formula	case	functional	remark	energy change on moving a substitutional solute atom from bulk CoSi to the TiN fracture surface [eV]
Cu substituting for Si at the coincidence interface of B20 CoSi(001) with Ti-terminated TiN(111)	area per solute 1.15 nm², supercell with 6:15 surface cells, rotation angle 0°, in-plane strains in TiN of 1.5% and -2.4%	r2SCAN	not checked against measurements; an idealized interface, with no sites tried inside the TiN; r2SCAN probably overstates its magnetism; the host has moments that may be an artifact; the interface was relaxed in a higher electronic state; the conductor would break within itself first	0.85